According to r2SCAN (VASP, relaxed, spin orbit: False), Sn_Si in the film at the a-Ti<sub>0.62</sub>Si<sub>0.38</sub>/Si interface (sample 2, site 8, neighbors: 8 Ti, 1 Si) has a segregation energy E<sub>seg</sub> from the bulk of 0.788 eV, an electron barrier height shift of 0.0396 eV and a ΔV (doped − undoped) of 4.58 Å³.
At the PET-MAD (a learned potential) level, F hopping along O-Si⁴⁺-O in amorphous SiO2, model E (around 31: Si-O-Si 120° and 120°) with charge -1 shows a reaction energy of the hop of -0.196 eV and a migration barrier of 1.59 eV.
At the the mean of r2SCAN and BEEF-vdW level, O adsorbed on monolayer Ni on Cu(111) shows an O adsorption energy at 1/4 ML coverage of -2.63 eV, a ΔE<sub>ads</sub>(O, 1/4 → 1/2 ML) of -1.73 eV, an incremental adsorption energy of O from 1/2 to 1 ML coverage of -0.225 eV, a work-function change Δφ at 1/4 monolayer of 0.75 eV, a perpendicular O vibrational frequency at 1/4 ML of 473 cm^-1 and a ΔE<sub>swap</sub> of the top two layers with O adsorbed of 0.34 eV atom⁻¹.
According to BEEF-vdW (VASP), O<sub>ads</sub> on Ir(111) (O<sub>2</sub> dose 100 L, dosing temperature 300 K) has an E<sub>ads</sub> of the last O atoms of -0.624 eV and an adsorption energy averaged over all adsorbed O atoms of -1.26 eV.
According to PET-MAD (a learned potential), the (0001) twist boundary (Σ7 CSL) of Ru with S solute occupying the small-volume host site has a segregation energy per defect of -1.22 eV and an excess volume ΔV/A of 0.390 angstrom.
According to HSE06, Sb hopping along O-Si⁴⁺-O at a Si(111)/SiO2 interface, model A (around 7: Si-O-Si 131° and 127°) has an E<sub>form</sub> vs. the atom in crystalline Si of 3.80 eV and a reaction energy of the hop of 1.04 eV.
At the r2SCAN (our DFT code) level, the O<sub>2</sub>/Zr(0001) system at 3/4 ML O precoverage shows an O<sub>2</sub> dissociation activation energy E<sub>a</sub> of 0.00 eV, an adsorption energy of dissociatively adsorbed O<sub>2</sub> of -10.9 eV and a surface work function (WF) before interaction with the incident O<sub>2</sub> of 3.93 eV.
According to r²SCAN, a Σ = 17 (223) boundary in copper has a boundary energy γ of 0.72 J/m², an excess volume ΔV/A of 0.190 angstrom and a grain boundary specific resistivity of 0.1752 fΩ m².
According to OrbMol (a learned potential, on PBE0 structures), the Al(CH<sub>3</sub>) + ClH<sub>2</sub>Si–Cl insertion reaction has a precursor complex binding energy of 10.64 kJ/mol, an energy barrier of the insertion reaction of 37.88 kJ/mol and an energy change of the reaction of -171.91 kJ/mol.
At the OrbMol (a learned potential, on PBE0 structures) level, Al(OH) insertion into H<sub>3</sub>Si-SiH<sub>3</sub> shows an energy barrier of the insertion reaction of 142.47 kJ/mol, an energy change of the reaction of -56.78 kJ/mol and a ΔE<sub>ST</sub> of the inserting species of 97.76 kJ/mol.
At the HSE06 level, Ge migration along Si⁴⁺-O-Si⁴⁺ in amorphous SiO<sub>2</sub> containing an oxygen vacancy (across site 28, Si-O-Si angle 136°) shows an E<sub>form</sub> vs. the atom in crystalline Si of 4.63 eV, a reaction energy of the hop of 0.446 eV and a migration barrier of 0.763 eV.
At the PET-MAD (a learned potential) level, a (21-30) ruthenium grain boundary decorated with carbon in interstice 1 and oxygen in interstice 2 shows a segregation energy per defect of -1.14 eV, a boundary energy γ of 0.311 J/m² and an excess volume ΔV/A of 0.471 angstrom.